r²SCAN+rVV10 gives a parallel bilayer of SnS2 on H-MoTe2 with its upper layer shifted 5/6 of the cell's long diagonal from AbA AbC stacking (sites lettered from the bottom, anions in capitals, strained to a common lattice, AbA BcA is at 1/3) (remark: not checked against measurements; rough, as the gap is nearly or fully closed) a relative stacking energy (AbA BcA set to zero) of 59.85 meV per unit cell, a vertical distance between the nearest atomic planes of adjacent layers of 3.717 Å and an electrostatic potential jump from the vacuum below to the vacuum above of -21.3 mV.